First-principles data

GaSi₂₃ (space group Pm3̄n) by r2SCAN meta-GGA (remark: metallic, and in good metals electrons carry most of the heat) -> K/G 1.64, compressional wave velocity 8.18 km s⁻¹, transverse elastic wave velocity vt 4.74 km s⁻¹, average sound velocity 5.26 km s⁻¹, Debye characteristic temperature 558 K, minimum lattice thermal conductivity κ_min 1.2 W/(m·K)